Simulation summary

According to HSE06-D3(BJ)//r²SCAN+rVV10 with a ωB97M-V cluster correction, the etch step (*O)3SiCl + HCl(g) + H2O(g) → (*O)2SiCl2 + *OH + H2O(g) (HCl breaking the Si-O back bond, with H2O as the proton's relay) on α-cristobalite SiO2(101) with 4.9 Cl per nm² (1.63 nm² cell) (remark: not checked against measurements) has an energy change on co-adsorbing the two unreacted molecules (negative means bound) of -0.58 eV, a reaction energy from separated reactants to separated products of 1.31 eV and an adsorbed product complex energy with respect to the isolated reactants of 0.90 eV.

At the r²SCAN+rVV10 level, the etch step (*N)(*O)2Si(NH2) + HF(g) + HF(g) → (*N)(*O)2SiF + HF(g) + NH3(g) (HF replacing NH2, with a second HF as the proton's relay) on amorphous Si₂N₂O terminated with 1.7 NH₂, 3.4 OH and 3.4 NH groups per nm² (at the silicon atom that originally has 1.63 and 1.64 Å Si-O bonds and 1.71 and 1.72 Å Si-N bonds, losing the 1.71 Å bond, 1.18 nm² per cell) (remark: not checked against measurements; one patch of a glass that a learned potential made; one site of one small amorphous model; the surface is metastable, as it has a lower form) shows an energy change on co-adsorbing the two unreacted molecules (negative means bound) of -1.82 eV.